ωB97X-D3(BJ) predicts that the transition state of the gas-phase protolysis SiBr4 + (CH3)3CNH2 → SiBr3NHC(CH3)3 + HBr (singlet path) has a length of the Si-Br bond being cleaved of 3.10 Å, a Mayer bond order (MBO) of the Si–Br bond being broken of 0.30, a length of the H-N bond being cleaved of 1.07 Å, a Mayer bond order (MBO) of the H–N bond being broken of 0.76, a Si-N distance (forming bond) of 1.84 Å and a Mayer bond order of the forming Si-N bond of 0.92.
ωB97X-D3(BJ) predicts that the transition state for the gas-phase protolysis reaction SiHBr3 + H2 → SiH2Br2 + HBr (on the singlet surface) has a length of the Si-Br bond being cleaved of 2.61 Å, a Mayer bond order (MBO) of the Si–Br bond being broken of 0.65, a length of the H-H bond being cleaved of 0.92 Å, a Mayer bond index of the cleaving H–H bond of 0.44, a Si-H distance (forming bond) of 1.67 Å and a Mayer bond order of the forming Si-H bond of 0.44.